Calculated properties

At the r2SCAN meta-GGA level, LaAu<sub>3</sub>Cu<sub>2</sub> in P6/mmm shows a density of states within about 0.2 eV of the Fermi energy of 0.636 states/eV per atom, a ħω_p (directional average) of 5.377 eV, an intraband plasma energy for polarisation parallel to the basal plane of 4.496 eV, a c-axis unscreened plasma energy of 6.805 eV, a directionally averaged resistivity–mean free path product of 10.48 10⁻¹⁶ Ω m² and a resistivity–mean free path product in the basal plane of 13.60 10⁻¹⁶ Ω m².

At the HISS level, cubic zirconium trialuminide (at a pressure of 3 GPa) shows a lowest Γ-point phonon frequency excluding acoustic modes (imaginary reported as negative) of 236.7 1/cm.

At the OFR2 level, FrPtH<sub>2</sub> in Cmcm (remark: doubtful: the k-mesh, or the interpolation on it, may be too coarse) shows a density of states within about 0.2 eV of the Fermi energy of 0.148 states/eV per atom.

At the r2SCAN meta-GGA level, HfBaSiO₅ in C2/c, #15 shows a lowest Γ-point phonon frequency excluding acoustic modes (imaginary reported as negative) of 32.56 1/cm, an average high-frequency dielectric constant of 3.458 and a static refractive index n(0) averaged over directions of 1.859.

According to HSE06 hybrid DFT, ordered Ga<sub>0.25</sub>Al<sub>0.75</sub>Sb<sub>0.25</sub>As<sub>0.75</sub> in R3m has a calculated min. direct gap of 1.389 eV.

According to PET-MAD-S 1.6 (machine-learned potential), BaLaH<sub>5</sub> in C2/c (remark: without LO-TO splitting) has a top zone-centre optical mode of 1254 1/cm.

According to r²SCAN+rVV10, ordered ZrS<sub>1.5</sub>Te<sub>0.5</sub> in P3m1 ((0001) in-plane biaxial strain of -0.5%) has an atomic volume of 25 A^3/atom.

At the MACE-MPA-0 (machine-learned potential) level, Ba3Ca3Bi2SbH3 in R32 (at 4 GPa) shows an atomic volume of 27 A^3/atom.

At the DFT (PBEsol) level, Tl2BaSn2Te4 in C2/m (remark: without LO-TO splitting) shows a top zone-centre optical mode of 144 1/cm.

According to DFT (PBEsol), Pb<sub>2</sub>AlTaO<sub>6</sub> in Pmm2 has a m<sub>h</sub>* (harmonic average over directions) of 0.460 m_0, a Voigt–Reuss–Hill shear modulus of 108.7 GPa, a Hill-averaged Young's modulus of 273.4 GPa, a Poisson's ratio (Voigt–Reuss–Hill average) of 0.258 and a longitudinal sound speed in the polycrystalline material of 5.828 km/s.

According to r2SCAN meta-GGA, NaLi<sub>3</sub>TiS<sub>4</sub> in P-43m has a heat of formation of -1.5 eV atom⁻¹.

According to v2-sregTM, HfZrCSi in Pmn2<sub>1</sub> has a density of states within about 0.2 eV of the Fermi energy of 0.473 states/eV per atom.